Computed values

- ordered In0.25Al0.75P (space group P-43m, no. 215), Pt at an interstitial site, ordered phase of the alloy: DD-RSH-CAM (remark: a lower state may be missing; this method missed its lab check) lowest thermodynamically stable charge state 0.00 e
- ordered Hf0.5Zr0.5O2 (space group Pc, no. 7), La atom occupying a Hf lattice site adjacent to a Sc atom occupying a Hf lattice site, polar orthorhombic phase, Hf and Zr in alternate (001) planes, charge -1, spin 1/2, about C1 symmetry, nucleus: O with 1 O at 2.08 Å, 2 Zr at 2.17 to 2.29 Å, 1 Hf at 2.20 Å and 1 Sc at 2.31 Å, 2.08 Å from the atom with the most spin: PBEsol on HSE06 geometries (remark: this charge is never the stable one) ¹⁷O hyperfine coupling (A_xx + A_yy + A_zz)/3 -57.3 MHz, ¹⁷O dipolar hyperfine coupling T (A∥ = a_iso + 2T) -58.2 MHz, ¹⁷O quadrupole coupling constant -5.64 MHz, net spin within the atom's Voronoi cell 0.371 electrons
- O/Ru(0001) at a coverage of 4.0 atoms/nm², recoil ejection of Ru from the surface, 0 K, 0.76 nm² cell, one trajectory: Ru kicked outward along the normal with 9.804 eV, 9 Ru-Ru and 1 Ru-O bonds to the surface, 1.13 Å below the topmost atom: r2SCAN molecular dynamics net upward shift of the ruthenium atom 127.15 fs into the trajectory 3.53 angstrom, net upward shift of the ruthenium atom 163.15 fs into the trajectory 4.04 angstrom
- zinc-blende GaAs, S atom occupying an As lattice site adjacent to a Sn atom occupying a Ga lattice site, minimum-energy configuration at every charge state: r2SCAN meta-GGA (remark: the pair may not be bound) relaxation volume in charge state +2 with the Fermi level at the valence band maximum 12.6 Å3, relaxation volume ΔV_rel of the +2 charge state, Fermi energy at the conduction band edge 48.1 Å3, ∂E^f/∂ε_biax, (001) plane, tensile ε > 0, q = +2, E_F = VBM -65 meV/%, strain derivative of the defect formation energy for uniaxial stress along [110] (tensile strain positive), charge state +2, E_F at the VBM, minimum over defect orientations -33 meV/%, upper limit over orientations of the formation energy vs. tensile strain slope, uniaxial stress along [110], charge +2, Fermi energy at the valence band edge -31 meV/%
- Ta2N (space group P-3m1, no. 164), free-standing (0001) slab, 2.45 nm thick,, [11-20] transport at 300 K, 15 atomic layers, two Ta-terminated surfaces with an as-cut outer Ta–N interlayer distance of 1.26 Å: r2SCAN meta-GGA (remark: not checked against measurements) conductance per unit width in the ballistic limit (Fermi energy shifted by -0.2 eV) 16.6 G₀/nm, conductance per unit width in the ballistic limit (Fermi energy shifted by -0.1 eV) 16.9 G₀/nm, conductance per unit width in the ballistic limit (Fermi energy shifted by +0.1 eV) 16.4 G₀/nm, conductance per unit width in the ballistic limit (Fermi energy shifted by +0.2 eV) 16.6 G₀/nm
- monoclinic ZrO2 (space group P2_1/c, no. 14), Si atom occupying a Zr lattice site adjacent to an O interstitial, charge +1, spin 1/2, about C1 symmetry, nucleus: Zr with 7 O at 2.06 to 2.25 Å, 3.01 Å from the atom with the most spin: PBEsol on HSE06 geometries (remark: the isotropic part lacks core polarization) ⁹¹Zr anisotropic hyperfine coupling constant b (A∥ = a + 2b) -2.13 MHz
- all-amorphous SiO2-on-InGaZnO4 stack, O atom (bonded to 1 H at 0.97 Å, 1 Ga at 1.89 Å and 1 In at 2.22 Å; bonded to the added H; 6.3 Å into the amorphous InGaZnO4 from the interface) at C on O's site with added H (charge +7; 4.5 Å into the amorphous InGaZnO4 from the interface) in a stack: PBEsol ΔSCF on HSE06 geometries (remark: atoms' shifts narrowly missed their lab check; one small model of the interface; includes a wider rearrangement of the stack; an unsure alignment; atoms move off their sites) XPS binding-energy shift of O 1s from the same atom's defect-free value 1.65 eV, initial-state O 1s binding energy shift relative to the same atom in the defect-free structure 1.16 eV, core-hole screening contribution to the O 1s shift with respect to the same atom in the absence of the defect 0.49 eV
- 4H-SiC (space group P6_3mc, no. 186), vanadium atom occupying a Si lattice site adjacent to a C vacancy, 4H polytype, charge +1, spin 1, on the hexagonal site of C and the hexagonal site of Si, about C3v symmetry, nucleus: C with 3 Si at 1.86 to 1.89 Å and 1 V at 2.01 Å, 2.01 Å from the atom with the most spin, mean of 3 alike: PBEsol on HSE06 geometries ¹³C isotropic hyperfine parameter a_iso -10.2 MHz, ¹³C anisotropic hyperfine parameter b (A∥ = a + 2b) 0.08 MHz, net spin within the atom's Voronoi cell -0.013 electrons
- hydroxylated hexagonal La2O3(0001), with 10.0 OH per nm², reaction O-Ti(NMe2)3* + H2O → O-Ti(NMe2)2(OH)* + HNMe2 (co-reactant's ligand exchange; following O-H* + Ti(NMe2)4 → O-Ti(NMe2)3* + HNMe2; the grafted Ti is bonded to one O and one OH of the surface), 1.20 nm² cell: transition-state theory on ωB97M-V//r2SCAN+rVV10 (remark: r2SCAN+rVV10 missed its lab check on barriers; the barrier may be largely the molecule's release from another site) common logarithm of the rate constant in s⁻¹ for the adsorbed reactant to cross the barrier at 100 °C 10.7, common logarithm of the rate constant in s⁻¹ for the adsorbed reactant to cross the barrier at 200 °C 11.2, common logarithm of the rate constant in s⁻¹ for the adsorbed reactant to cross the barrier at 300 °C 11.6, common logarithm of the rate constant in s⁻¹ for the adsorbed reactant to cross the barrier at 400 °C 11.8
- α-cristobalite SiO2(101) with 4.9 single silanols per nm², band of the torsion of OH bonded to Sn (one mode per cell) at the reacting site before the step Sn-O-H* + HfCl4 → Sn-O-HfCl3* + HCl (earlier: SnCl4 binds at O-H and loses Cl as HCl, then H2O replaces the grafted group's Cl with OH, releasing HCl (three times)), 1.6 nm² cell: GGA-PBEsol (remark: not checked against measurements; less sure, as it couples to atoms that were held) infrared intensity I_⊥ (per cell, field perpendicular to the surface plane) 1.9 km/mol
- the reaction SiH2Br2* → SiHBr2* + H* on Si-terminated hexagonal MoSi2(10-11): optB88-vdW//rev-vdW-DF2 (remark: not checked against measurements; the surface itself rearranges; a bond is so stretched that an adsorbate may be little more than its pieces) Δ_rE for separately adsorbed species -0.92 eV
- monoclinic HfO2(001) on amorphous SiO2, Hf atom (bonded to 6 O at 1.92 to 2.22 Å; 4.0 Å from the defect's centre; 1.7 Å into the monoclinic HfO2 from the interface) at interstitial H (charge +1; 0.5 Å into the amorphous SiO2 from the interface) in a stack: PBEsol ΔSCF on HSE06 geometries (remark: atoms' shifts narrowly missed their lab check; one small model of the interface; the frozen core made Hf's shifts 21% too large in test molecules) Hf 4f CLS vs. the average BE in the defect-free m-HfO2 interior -0.02 eV, frozen-orbital (initial-state) contribution to the Hf 4f BE shift relative to the mean line of the defect-free monoclinic HfO2 interior -0.19 eV, Hf 4f final-state shift relative to the mean line of the defect-free monoclinic HfO2 interior 0.17 eV
- cleavage of CH3CCHC(CH3)O* into CH3CCHCCH3* and O* on the Al/Cu-terminated (101) surface of θ-phase CuAl2: rev-vdW-DF2 (remark: not checked against measurements; the surface itself rearranges) Δ_rE for separately adsorbed species -0.97 eV
- alpha-Al2O3 (space group R-3c, no. 167), C atom occupying an Al lattice site adjacent to a Ga atom occupying an Al lattice site, charge +3, spin 1, about C1 symmetry, nucleus: O with 3 Al at 1.84 to 2.03 Å, 2.81 Å from the atom with the most spin: r2SCAN on HSE06 geometries ¹⁷O quadrupole coupling constant -9.85 MHz, net spin within the atom's Voronoi cell 0.639 electrons
- bond cleavage in CH3OH* yielding CH3O* and H* on the (111) facet of Rh after preadsorption of 1.9 C5H4Et per nm², slab area 1.57 × 10⁻¹⁴ cm² per cell: harmonic transition-state theory on rev-vdW-DF2 (remark: this method missed its lab check on clean surfaces' barriers) 200 °C forward rate constant, log10(k/s⁻¹) 5.6, 300 °C forward rate constant, log10(k/s⁻¹) 6.7, 400 °C forward rate constant, log10(k/s⁻¹) 7.5, 300 °C reverse rate constant per site at unit coverages, log10(k/s⁻¹) 6.8
- amorphous indium-zinc oxide (1:3 In:Zn), Zn atom (bonded to 3 O; to 4 O without the defect; 3.53 Å from the defect) at interstitial H (charge -1; as H on metal; nearest metals Zn at 1.6 Å, Zn at 1.7 Å, Zn at 2.8 Å, Zn at 3.1 Å and Zn at 3.2 Å): LAK on r2SCAN geometries (remark: such values missed their lab check; a learned potential made the glass; usually not the lowest form at this charge; includes a lasting rearrangement of the glass) ⁶⁷Zn NMR quadrupolar coupling parameter C_Q 56.3 MHz